DFT results

Cs₂CdNp₃S₈ in Cm, no. 8 by r2SCAN+rVV10 -> average volume per atom 33.1 Å3/atom
Mn₃Fe(PO₄)₄ in Cm, no. 8 by r2SCAN+U -> average volume per atom 11.5 Å3/atom